Calculated properties

* a free-standing (210) film of 4 cation layers cut from brookite (Pbca) TiO2, indexed on a 9.2 × 5.4 × 5.1 Å cell, with 4 HF taken up on each face per 73 Å² cell: r2SCAN+rVV10 (remark: not checked against measurements; these methods wrongly put other TiO2 phases below rutile) E_rel (refs. bulk P42/mnm rutile and free HF, 0 K) -128.3 meV per cation, energy of the parent bulk crystal relative to bulk rutile (P42/mnm) -15.8 meV per cation